DFT results

Task: estimate the r²SCAN result for tetragonal Li2SrSiSe4 (space group No. 121).
Answer: volume per atom 23.7 Å3/atom

Task: estimate the r²SCAN result for a (211) slab of cubic Cu3Ru4O12 (space group No. 204).
Answer: surface energy γ 1.51 J/m^2

Task: estimate the r2SCAN, for the best-conducting or the mean polarisation result for tetragonal Cu2MnAlSe4 (space group No. 82).
Answer: E_pl of the lowest plasmon mode (best-conducting or average polarization) 1.27 eV

Task: estimate the r2SCAN+rVV10 result for MgCd3Se4 (space group P-43m).
Answer: formation energy per atom -0.91 eV per atom